First-principles data

According to ωB97M-V/SMD//B3LYP-D4, the first transition state in the aqueous cleavage of the B-O bond of B(OH)F-OSi(OH)3 (a cluster model of borosilicate glass) by two HF (3 further explicit waters, etchant at 1 mol/L, its parts already together, associative path; at this point: B-F forms and H transfer) has a Wiberg bond index of the B–O bond to the leaving group of 0.97, an intrinsic atomic orbital partial charge on the central boron atom of 1.03 e, an IAO charge on the leaving O of -0.87 e and a WBI of the forming B–F bond of 0.19.